{"compound": "a single Ti adatom on Pd(100)", "method": "r2SCAN+rVV10", "remark": "this method missed its lab check on barriers; the adatom is metastable, as it's lower once it enters or rearranges the surface; the slab's magnetism may be an artefact", "hopping diffusion barrier in the easiest direction [eV]": 1.344, "barrier for exchange with a surface atom [eV]": 0.384}
{"compound": "single Sb atom adsorbed on clean TaC(100)", "method": "RPBE", "remark": "the same calculation in r2SCAN+rVV10 missed its lab check on barriers", "hopping diffusion barrier in the easiest direction [eV]": 0.834}
{"compound": "single zinc atom on the (110) face of tungsten", "method": "RPBE", "remark": "the same calculation in r2SCAN+rVV10 missed its lab check on barriers", "hopping diffusion barrier in the easiest direction [eV]": 0.216}
{"compound": "isolated tantalum adatom on the (111) surface of rhodium subjected to 1.5% tensile biaxial strain", "method": "r2SCAN+rVV10", "remark": "not checked against measurements; the slab's magnetism may be an artefact", "hopping diffusion barrier in the easiest direction [eV]": 0.423}